{"compound": "BaTiO3(010) (Amm2) deposited on CsCl(110) (Pm-3m)", "method": "r2SCAN+rVV10 with HSE06 band edges", "valence offset (film less substrate) [eV]": 0.941, "conduction offset (film less substrate) [eV]": -2.13}